First-principles data

Compound  System  Theory  Remark  Closest Mg-Cu approach [Å]  Closest Mg-Al approach [Å]  net Bader charge of the Mg solute atom [e]  Segregation-induced normal expansion of the grain boundary, relative to the undecorated boundary [Å]
Mg substituting for Al at the (211) twin boundary of θ-CuAl₂  with 2.71 solute atoms per square nanometre  r2SCAN meta-GGA  may include another fault beside the boundary  2.64  2.75  1.60  0.09